Computed values

Within DFT-PBEsol, a La_{Ga} center in wurtzite gallium nitride (defect charge +1, spin magnetic moment 1 μB) (remark: rough, as its electronic state depends on the k-points; sensitive to a small gap between the defect's levels) is found to have a k_stretch(La–N) for the nearest N of 6.7 eV/Å², a La–N stretching force constant for the 2nd to 3rd nearest N atoms of 8.4 eV/Å² and a bond-stretching force constant k between La and its 4th closest N atom of 7.6 eV/Å².